First-principles data

At the DFT-LDA level, GaN in the flat-layer P6_3/mmc-type hexagonal structure (planarity imposed), with Be on 4.17% and Ti on 4.17% of cation sites (0 GPa, Ga44Be2Ti2N48 quasirandom supercell, single configuration) (remark: not checked against measurements) shows an energy relative to the wurtzite phase of 429.4 meV per formula unit.
At the r²SCAN+rVV10 level, the (100) face of cubic TaN carrying 5.2 adsorbed oxygen atoms per nm², with no adsorbates beforehand (0.77 nm² supercell) (remark: a rebuilt layer, which a real surface needn't reach; the starting surface has a lower form) shows a mean Bader charge before the modification (surface Ta bonded to 2 O of the added atoms) of 1.90 e, a mean Bader charge after the modification (surface Ta bonded to 2 O of the added atoms) of 2.49 e, a mean length of the intact back bonds to N before the modification (surface Ta bonded to 2 O of the added atoms) of 2.203 Å and a mean length of the intact back bonds to N after the modification (surface Ta bonded to 2 O of the added atoms) of 2.025 Å.
At the r²SCAN+rVV10 on rev-vdW-DF2 geometries level, an ordered monolayer of the alcohol C12H26O (R-OH → RO* + H*, R = dodecyl, H* on a surface anion) on clean (10-10) facet of AlN (molecular coverage 2.59 nm⁻², 2 per periodic cell) (remark: this kind of calculation missed its lab check; such changes were mostly too negative) shows a change in work function on coating (the step in the vacuum level, with no band bending) of -0.22 eV.
According to HSE06 hybrid DFT, Al2O3/GaN(0001) interface with a nearby nitrogen vacancy (in the GaN, 0.9 Å away from interface 2 with Al2O3, nitrogen face (000-1)) (remark: one site in one model; one charge is only metastable; includes a wider rearrangement of the stack; this method missed its lab check) has a transition level above valence band of GaN (+1/0) of 3.84 eV.